Simulation summary

[PBEsol] Rb4RaSrAg2 (R3m): ω_log = 5.0 meV, λ⟨ω²⟩ = 7 meV²
[PBEsol with independent particles and HSE06's gap, at long wavelengths] cesium diuranate (#12), gap: HSE06, wavelength: 589, thickness: 500: static refractive index in the independent-particle approximation = 1.95, Δn(ω→0) in the IPA = 0.112